DFT results

compound  symmetry  theory  remark  formation energy [eV per atom]
Hf2PtGe2  C2/m  hybrid DFT (HSE06)  doubtful: it includes the strain energy of another functional's geometry  -0.88
CuPdSc  Cmcm  DFT (r2SCAN)  -  -0.60
Pb3RhMo12  Fm-3  DFT (PBEsol)  -  0.27
Au2SiTe4  I-42m  hybrid DFT (HSE06)  doubtful: it includes the strain energy of another functional's geometry  0.00